Calculated properties

## Nb4Ru2Co3Pt3 in R-3m, 2 + 2 superlattice
PET-OMat-S (machine-learned potential) results
formation energy: -0.13 eV/atom